With r²SCAN, we obtain for an O atom (bonded to 4 Ga; to 3 Ga without the defect; 3.33 Å from the defect) at interstitial H (charge -1; as a hydroxyl; nearest metals Ga at 2.4 Å, Ga at 2.4 Å, Ga at 2.6 Å, Ga at 2.6 Å and Ga at 2.6 Å) in amorphous Ga2O3 (a-Ga2O3) (remark: such values missed their lab check; a learned potential made the glass; metals trap two of the electrons; includes a lasting rearrangement of the glass; the sign means little, as η is near 1) a C_Q(¹⁷O) of -2.16 MHz and an EFG asymmetry parameter η of 0.92.

Calculations on an O atom (bonded to 4 In at 2.18 to 2.31 Å) in amorphous InZnO_x (In/Zn = 5/1) (melt-quench model no. 6, without defects) with HSE06 on r2SCAN geometries (remark: such values missed their lab check; a learned potential made the glass) yield a C_Q(¹⁷O) of 1.96 MHz.

Calculations on an O atom (bonded to 1 Ga and 2 Zn at 1.80 to 1.94 Å) in amorphous GaZnO_x (Ga/Zn = 2/1) (melt-quench model no. 6, without defects) with HSE06 on r2SCAN geometries (remark: such values missed their lab check; a learned potential made the glass) yield a C_Q(¹⁷O) of 5.99 MHz.

With r²SCAN, we obtain for an O atom (bonded to 4 In; 3.61 Å from the defect) at an O vacancy holding one H (charge -1; as H on metal; the missing O was bonded to 4 In; nearest metals In at 1.9 Å, In at 1.9 Å, In at 2.2 Å, In at 2.7 Å and In at 3.9 Å) in amorphous In-Ga-Zn oxide (In:Ga:Zn = 4:1:1) (remark: such values missed their lab check; a learned potential made the glass; it may ionize in a larger cell; metals trap two of the electrons, and in HSE06 such forms are almost never as stable as charge +1) a C_Q(¹⁷O) of 1.81 MHz and an EFG asymmetry parameter η of 0.69.

Calculations on an O atom (bonded to 1 Ga and 2 Zn; 3.56 Å from the defect) at interstitial H (charge -1; as H on metal; nearest metals Zn at 1.6 Å, Ga at 2.1 Å, Ga at 2.4 Å, Zn at 3.0 Å and Zn at 3.1 Å) in amorphous GaZnO_x (Ga/Zn = 1/1) with r²SCAN (remark: such values missed their lab check; a learned potential made the glass; usually not the lowest form at this charge) yield a C_Q(¹⁷O) of 5.03 MHz and an EFG asymmetry parameter η of 0.48.

With LAK on r2SCAN geometries, we obtain for an O atom (bonded to 1 In and 2 Ga; 2.92 Å from the defect) at an O vacancy with one H 3.5 Å away (charge -1; as H on metal; the missing O was bonded to 1 In and 2 Ga; the metals nearest to the vacant site are In at 1.5 Å, Ga at 1.7 Å, In at 2.6 Å, Ga at 2.9 Å and Ga at 3.2 Å) in amorphous InGaZnO_x (In/Ga/Zn molar ratio 1/2/1) (remark: such values missed their lab check; a learned potential made the glass; metals trap two of the electrons, and in HSE06 such forms are almost never as stable as charge +1) a C_Q(¹⁷O) of 5.54 MHz.

With r²SCAN, we obtain for an O atom (bonded to 1 In, 1 Ga and 1 Zn at 1.79 to 2.06 Å) in amorphous InGaZnO_x (In/Ga/Zn molar ratio 3/2/1) (melt-quench model no. 7, without defects) (remark: such values missed their lab check; a learned potential made the glass) a C_Q(¹⁷O) of 5.00 MHz and an EFG asymmetry parameter η of 0.76.

Calculations on an O atom (bonded to 4 In; 3.17 Å from the defect) at interstitial H (charge +1; as a hydroxyl; nearest metals In at 2.6 Å, In at 2.7 Å, In at 2.8 Å, In at 2.9 Å and In at 3.0 Å) in amorphous InZnO_x (In/Zn = 2/1) with HSE06 on r2SCAN geometries (remark: such values missed their lab check; a learned potential made the glass) yield a C_Q(¹⁷O) of -2.50 MHz.

With HSE06 on r2SCAN geometries, we obtain for an O atom (bonded to 2 In and 2 Zn; 3.61 Å from the defect) at interstitial H (charge -1; as a hydroxyl; nearest metals Ga at 2.3 Å, Ga at 2.4 Å, In at 2.7 Å, In at 2.8 Å and In at 3.0 Å) in amorphous InGaZnO_x (In/Ga/Zn molar ratio 2/3/1) (remark: such values missed their lab check; a learned potential made the glass; metals trap two of the electrons, and in HSE06 such forms are almost never as stable as charge +1; includes a lasting rearrangement of the glass) a C_Q(¹⁷O) of -2.56 MHz.

With r²SCAN, we obtain for an O atom (bonded to 3 In and 1 Ga at 2.07 to 2.21 Å) in amorphous InGaO_x (In/Ga = 3/1) (melt-quench model no. 7, without defects) (remark: such values missed their lab check; a learned potential made the glass) a C_Q(¹⁷O) of 2.23 MHz and an EFG asymmetry parameter η of 0.21.

Calculations on an O atom (bonded to 2 In and 1 Ga; 1.59 Å from the defect) at interstitial H (charge -1; as a hydroxyl; nearest metals Ga at 2.4 Å, Zn at 2.5 Å, In at 2.6 Å, In at 2.8 Å and In at 2.9 Å) in amorphous In-Ga-Zn oxide (In:Ga:Zn = 3:1:1) with r²SCAN (remark: such values missed their lab check; a learned potential made the glass; it may ionize in a larger cell; metals trap two of the electrons, and in HSE06 such forms are almost never as stable as charge +1; includes a lasting rearrangement of the glass) yield a C_Q(¹⁷O) of 2.73 MHz and an EFG asymmetry parameter η of 0.10.

Calculations on an O atom (bonded to 4 In; 2.81 Å from the defect) at an O vacancy (charge 0; the missing O was bonded to 4 In; nearest metals In at 1.4 Å, In at 2.1 Å, In at 2.2 Å, In at 2.5 Å and In at 3.8 Å) in amorphous InGaZnO_x (In/Ga/Zn molar ratio 10/1/1) with r²SCAN (remark: such values missed their lab check; a learned potential made the glass; it may ionize in a larger cell) yield a C_Q(¹⁷O) of 1.91 MHz and an EFG asymmetry parameter η of 0.78.

With r²SCAN, we obtain for an O atom (bonded to 3 Ga; 3.10 Å from the defect) at an O vacancy holding one H (charge -1; as H on metal; the missing O was bonded to 3 Ga; nearest metals Ga at 1.6 Å, Ga at 1.8 Å, Ga at 2.5 Å, Ga at 3.4 Å and Ga at 3.6 Å) in amorphous InGaO_x (In/Ga = 1/5) (remark: such values missed their lab check; a learned potential made the glass; metals trap two of the electrons, and in HSE06 such forms are almost never as stable as charge +1) a C_Q(¹⁷O) of 6.10 MHz and an EFG asymmetry parameter η of 0.30.

Calculations on an O atom (bonded to 3 In and 1 Ga at 2.01 to 2.26 Å) in amorphous InGaO_x (In/Ga = 2/1) (melt-quench model no. 8, without defects) with r²SCAN (remark: such values missed their lab check; a learned potential made the glass) yield a C_Q(¹⁷O) of -2.43 MHz and an EFG asymmetry parameter η of 0.56.

Calculations on an O atom (bonded to 2 In and 2 Zn; 2.98 Å from the defect) at an O vacancy (charge 0; the missing O was bonded to 1 In, 1 Ga and 1 Zn; nearest metals Ga at 1.7 Å, Zn at 1.7 Å, In at 2.2 Å, In at 3.0 Å and Zn at 3.3 Å) in amorphous InGaZnO_x (In/Ga/Zn molar ratio 2/1/3) with LAK on r2SCAN geometries (remark: such values missed their lab check; a learned potential made the glass) yield a C_Q(¹⁷O) of -2.90 MHz.

Calculations on an O atom (bonded to 3 In; 3.35 Å from the defect) at interstitial H (charge +1; as a hydroxyl; nearest metals In at 2.6 Å, In at 2.7 Å, In at 2.7 Å, Zn at 2.9 Å and Ga at 2.9 Å) in amorphous In-Ga-Zn oxide (In:Ga:Zn = 5:1:6) with HSE06 on r2SCAN geometries (remark: such values missed their lab check; a learned potential made the glass; includes a lasting rearrangement of the glass) yield a C_Q(¹⁷O) of 5.51 MHz.

With LAK on r2SCAN geometries, we obtain for an O atom (bonded to 2 Ga and 1 Zn; 3.75 Å from the defect) at interstitial H (charge -1; as a hydroxyl; nearest metals Ga at 2.4 Å, Zn at 2.4 Å, Ga at 2.5 Å, Ga at 2.5 Å and In at 2.8 Å) in amorphous InGaZnO_x (In/Ga/Zn molar ratio 1/4/1) (remark: such values missed their lab check; a learned potential made the glass; metals trap two of the electrons, and in HSE06 such forms are almost never as stable as charge +1) a C_Q(¹⁷O) of 4.73 MHz.

Calculations on an O atom (bonded to 3 In and 1 Zn; to 2 In and 1 Zn without the defect; 2.51 Å from the defect) at interstitial H (charge -1; as H on metal; nearest metals In at 1.8 Å, In at 2.0 Å, Zn at 2.4 Å, Zn at 2.7 Å and In at 3.2 Å) in amorphous In-Ga-Zn oxide (In:Ga:Zn = 2:1:2) with LAK on r2SCAN geometries (remark: such values missed their lab check; a learned potential made the glass; usually not the lowest form at this charge) yield a C_Q(¹⁷O) of 1.63 MHz.

Calculations on an O atom (bonded to 2 In and 2 Zn; 3.42 Å from the defect) at an O vacancy holding one H (charge -1; as H on metal; the missing O was bonded to 1 In, 1 Ga and 2 Zn; nearest metals Ga at 2.0 Å, Zn at 2.1 Å, Zn at 2.1 Å, In at 2.5 Å and Ga at 3.3 Å) in amorphous InGaZnO_x (In/Ga/Zn molar ratio 3/1/2) with LAK on r2SCAN geometries (remark: such values missed their lab check; a learned potential made the glass; it may ionize in a larger cell; metals trap two of the electrons, and in HSE06 such forms are almost never as stable as charge +1; the sign means little, as η is near 1) yield a C_Q(¹⁷O) of -1.44 MHz.

With r²SCAN, we obtain for an O atom (bonded to 3 In; 3.66 Å from the defect) at interstitial H (charge -1; as a hydroxyl; nearest metals Zn at 2.6 Å, In at 2.7 Å, Ga at 3.4 Å, Ga at 3.5 Å and Zn at 3.6 Å) in InGaZnO4 (amorphous, low density, 5.24 g/cm³) (remark: such values missed their lab check; a learned potential made the glass; metals trap two of the electrons, and in HSE06 such forms are almost never as stable as charge +1; includes a lasting rearrangement of the glass) a C_Q(¹⁷O) of 4.45 MHz and an EFG asymmetry parameter η of 0.62.

Calculations on an O atom (bonded to 1 In, 1 Ga and 1 Zn at 1.82 to 2.12 Å) (the lower in coupling of 2 such) in amorphous InGaZnO_x (In/Ga/Zn molar ratio 1/3/6) (melt-quench model no. 8, without defects) with HSE06 on r2SCAN geometries (remark: such values missed their lab check; a learned potential made the glass) yield a C_Q(¹⁷O) of -4.55 MHz.

With HSE06 on r2SCAN geometries, we obtain for an O atom (bonded to 2 In and 2 Zn; to 2 In and 1 Zn without the defect; 3.69 Å from the defect) at interstitial H (charge -1; as a hydroxyl; nearest metals Zn at 2.4 Å, Zn at 2.5 Å, In at 2.7 Å, In at 3.0 Å and Zn at 3.1 Å) in amorphous In-Ga-Zn oxide (In:Ga:Zn = 5:1:3) (remark: such values missed their lab check; a learned potential made the glass; it may ionize in a larger cell; metals trap two of the electrons, and in HSE06 such forms are almost never as stable as charge +1) a C_Q(¹⁷O) of 1.93 MHz.

Calculations on an O atom (bonded to 3 Zn; 3.32 Å from the defect) at interstitial H (charge +1; as a hydroxyl; nearest metals Zn at 2.3 Å, Ga at 2.6 Å, Ga at 2.7 Å, In at 2.9 Å and Zn at 2.9 Å) in amorphous InGaZnO_x (In/Ga/Zn molar ratio 1/1/4) with r²SCAN (remark: such values missed their lab check; a learned potential made the glass) yield a C_Q(¹⁷O) of 3.43 MHz and an EFG asymmetry parameter η of 0.76.

Calculations on an O atom (neighbours Zn at 1.94 Å (which has 4 O), Zn at 2.04 Å (4 O), In at 2.17 Å (6 O), In at 2.45 Å (4 O); 3.85 Å from the defect) at an O vacancy (charge 0; the missing O was bonded to 1 In and 2 Zn; nearest metals Zn at 1.7 Å, In at 1.8 Å, Zn at 2.3 Å, Zn at 3.4 Å and Zn at 3.5 Å) in amorphous In-Zn oxide (In:Zn = 1:1) with LAK on r2SCAN geometries (remark: such values missed their lab check; a learned potential made the glass; the structure isn't a minimum in HSE06) yield a C_Q(¹⁷O) of -2.21 MHz and an EFG asymmetry parameter η of 0.49.

Calculations on an O atom (bonded to 2 Ga and 1 Zn; to 3 Ga without the defect; 2.69 Å from the defect) at interstitial H (charge -1; as H on metal; nearest metals Ga at 1.6 Å, Ga at 2.7 Å, Ga at 3.2 Å, Ga at 3.2 Å and Zn at 3.4 Å) in amorphous Ga-Zn oxide (Ga:Zn = 5:1) with r²SCAN (remark: such values missed their lab check; a learned potential made the glass; usually not the lowest form at this charge; includes a lasting rearrangement of the glass) yield a C_Q(¹⁷O) of 4.37 MHz and an EFG asymmetry parameter η of 0.13.

Calculations on an O atom (bonded to 2 In and 1 Ga; to 1 In and 2 Ga without the defect; 2.14 Å from the defect) at an O vacancy (charge +2; the missing O was bonded to 3 In and 1 Ga; nearest metals In at 2.1 Å, Ga at 2.2 Å, In at 2.3 Å, In at 2.6 Å and Ga at 3.4 Å) in amorphous InGaO_x (In/Ga = 1/1) with HSE06 on r2SCAN geometries (remark: such values missed their lab check; a learned potential made the glass; the sign means little, as η is near 1) yield a C_Q(¹⁷O) of 6.31 MHz.

Calculations on an O atom (neighbours Ga at 1.93 Å (which has 3 O), Zn at 2.06 Å (5 O), In at 2.11 Å (6 O), In at 2.30 Å (6 O); 3.07 Å from the defect) at an O vacancy (charge 0; the missing O was bonded to 1 In, 1 Ga and 1 Zn; nearest metals Ga at 1.7 Å, Zn at 1.9 Å, In at 2.4 Å, Zn at 3.0 Å and Zn at 3.5 Å) in amorphous InGaZnO_x (In/Ga/Zn molar ratio 4/2/3) with r²SCAN (remark: such values missed their lab check; a learned potential made the glass) yield a C_Q(¹⁷O) of -2.14 MHz and an EFG asymmetry parameter η of 0.68.

Calculations on an O atom (bonded to 1 Ga and 2 Zn at 1.88 to 1.94 Å) in amorphous GaZnO_x (Ga/Zn = 1/2) (melt-quench model no. 7, without defects) with r²SCAN (remark: such values missed their lab check; a learned potential made the glass; the sign means little, as η is near 1) yield a C_Q(¹⁷O) of -3.17 MHz and an EFG asymmetry parameter η of 1.

With HSE06 on r2SCAN geometries, we obtain for an O atom (bonded to 2 In and 1 Ga; to 3 In and 1 Ga without the defect; 3.19 Å from the defect) at an O vacancy (charge 0; the missing O was bonded to 1 In, 2 Ga and 1 Zn; nearest metals Ga at 1.6 Å, Ga at 1.6 Å, In at 2.2 Å, Zn at 2.4 Å and In at 3.7 Å) in amorphous InGaZnO_x (In/Ga/Zn molar ratio 2/1/1) (remark: such values missed their lab check; a learned potential made the glass; the sign means little, as η is near 1) a C_Q(¹⁷O) of -3.89 MHz.

Calculations on an O atom (bonded to 1 In and 3 Zn at 1.97 to 2.44 Å) in amorphous InZnO_x (In/Zn = 1/2) (melt-quench model no. 3, without defects) with HSE06 on r2SCAN geometries (remark: such values missed their lab check; a learned potential made the glass) yield a C_Q(¹⁷O) of 2.79 MHz.

Calculations on an O atom (bonded to 2 In and 2 Zn; 1.93 Å from the defect) at an O vacancy (charge +2; the missing O was bonded to 3 In and 1 Zn; nearest metals In at 2.0 Å, Zn at 2.3 Å, In at 2.4 Å, In at 2.7 Å and In at 3.5 Å) in amorphous In-Zn oxide (In:Zn = 1:3) with LAK on r2SCAN geometries (remark: such values missed their lab check; a learned potential made the glass; includes a lasting rearrangement of the glass) yield a C_Q(¹⁷O) of -1.98 MHz.

Calculations on an O atom (bonded to 3 In; 2.64 Å from the defect) at interstitial H (charge -1; as a hydroxyl; nearest metals In at 2.6 Å, In at 2.7 Å, In at 2.8 Å, In at 3.5 Å and In at 3.6 Å) in amorphous In2O3 (a-In2O3) with LAK on r2SCAN geometries (remark: such values missed their lab check; a learned potential made the glass; the structure isn't a minimum in HSE06; it may ionize in a larger cell; metals trap two of the electrons, and in HSE06 such forms are almost never as stable as charge +1; includes a lasting rearrangement of the glass) yield a C_Q(¹⁷O) of 3.97 MHz.